Compound, Symmetry, Case, Theory, Remark, Result, experiment
MnAuZn2, P4/mmm, -, DFT (PBEsol), without LO-TO splitting, highest phonon wavenumber at q = 0 (without LO–TO splitting) 238 1/cm, -
orthorhombic ordered Sn0.75Ge0.25O2, Immm, -, HSE06@PBE, -, theoretical largest spacing between adjacent energy levels near the Fermi level 3.069 eV; theoretical electronic gap between occupied and empty levels 3.069 eV, -
orthorhombic ordered Cd0.5Hg0.5Te(110), Pmc21, 8.0 Å film, DFT (PBEsol), -, surface energy σ 0.2 J/m2, -
ScAlBr5Cl, P1, -, DFT (PBE), -, mean Br–neighbor distance (2 nearest neighbors) 2.605 Å, -
zircon-type HfSiO4(110), -, 6.9 Å film, DFT (PBEsol), -, ionization potential (IP) 7.7 eV, -
AuIn, P4/mmm, "(110) surface, 13.0 Å film", DFT (PBEsol), -, mean distance to the closest neighbouring atom 2.922 Å; z_max − z_min of the slab's atomic positions 10.49 Å; minimum distance between any two atoms 2.922 Å, -
α-cristobalite SiO2, -, "neutral H at an interstitial site, 24-atom cell", DFT (PBE), -, total spin magnetic moment of the cell 1 Bohr magnetons, -
trigonal Al3Ga3N5P, P3m1, -, r2SCAN+rVV10, -, density of states N(E) averaged over approximately EF ± 0.4 eV 0.041 states/eV per atom, -
rhombohedral NiPt2CoSi2, R3m, -, r2SCAN meta-GGA, -, cell length a 3.808 Å; c-axis length 19.60 Å, -
rhombohedral RuCo3Si4, R3, -, DFT (PBEsol), -, cell length a 6.319 Å; c-axis length 7.795 Å, -
monoclinic AlAuC2N4(010), C2/m, 4.8 Å film, DFT (PBEsol), -, EA 3.1 eV, -
monoclinic AgAu3Pd2(100), C2/m, 6.9 Å film, SevenNet-0 (machine-learned potential), -, surface energy σ 1.0 J/m2, -
orthorhombic In7Au4Sb, Amm2, "neutral In vacancy (site 2 of 5), 24-atom cell", vdW-DF-cx, -, density of states N(E) averaged over approximately EF ± 0.4 eV 0.354 states/eV per atom, -
hexagonal CaKCO3F(11-20), P-6m2, 12.9 Å film, HSE06@PBE, -, ionization potential (IP) 7.1 eV, -
orthorhombic Cu3Co(110), Pmmm, 6.1 Å film, BLYP, doubtful: it includes the strain energy of another functional's geometry, surface energy σ 1.2 J/m2, -
L11 CuNi(11-20), -, 6.3 Å film, DFT (PBEsol), -, surface energy σ 2.8 J/m2, -
Zr2CS MAX phase(11-20), P63/mmc, 8.5 Å film, r2SCAN meta-GGA, -, WF 3.1 eV, -
C49 HfGe2(001), -, 3.7 Å film, DFT (PBE), -, WF 4.1 eV, -
trigonal CaAs2O6, P-31m, -, DFT (PBEsol), -, enthalpy of formation -1.8 eV atom⁻¹, -
trigonal ordered Cd0.5Zn0.5Te(11-20), P3m1, 6.8 Å film, WC, -, EA 3.5 eV, -
ZrSiO4, Cmmm, -, DFT (PBE), -, theoretical band-gap energy 1.4 eV, ZrSiO4 (amorphous): band gap = 6.0 eV
hexagonal CdTe(10-10), -, 4.0 Å film, MACE-MPA-0+D3(BJ) (machine-learned potential), -, surface energy σ 0.3 J/m2, -
Ti4HgPbC2, P-6m2, "Bi substituting for Pb, 1 in 4", DFT (PBEsol), -, density of states N(E) averaged over approximately EF ± 0.4 eV 0.524 states/eV per atom, -
Al2SeS, P63mc, "sheet, 3 layers", optB88-vdW, doubtful, ionization potential (IP) 6.1 eV, -
Ti2CTe2, I4/mmm, "sheet, 2 layers", rev-vdW-DF2, -, density of states N(E) averaged over approximately EF ± 0.2 eV 0.820 states/eV per atom, -
orthorhombic TiHfN(110), Pmn21, 8.0 Å film, DFT (PBEsol), -, WF 3.1 eV, -
Pt2GeSi, Pmn21, "(100) surface, 5.5 Å film", DFT (PBE), doubtful: it includes the strain energy of another functional's geometry, surface energy σ 1.3 J/m2, -
FeB-type TiSi(010), -, 5.5 Å film, DFT (PBE), -, WF 4.1 eV, -
tetragonal In3AsP2, P4mm, -, r2SCAN meta-GGA, doubtful: it includes the strain energy of another functional's geometry, enthalpy of formation -0.1 eV atom⁻¹, -
MgO, -, -, PW91, -, enthalpy of formation -2.8 eV atom⁻¹, "formation enthalpy = -597.98 kJ/mol (298 K, fine-crystalline)"
tetragonal BiNa(110), P4/mmm, 7.2 Å film, DFT (PBEsol), -, WF 3.8 eV, -
CdZn2Te3, P63mc, "Al substituting for Zn (site 1 of 2), 1 in 12", r2SCAN+D3(BJ)-ATM, doubtful: it includes the strain energy of another functional's geometry, substitution energy E_sub 1.2 eV, -